Within r²SCAN, YGaAl2N4 (P-42m) is found to have a mean electron effective mass of 0.25 electron masses.
ordered Ga0.25Al0.75Sb (Pmm2) (8 GPa) was studied in PBEsol, where its theoretical band gap equals 0.00 eV.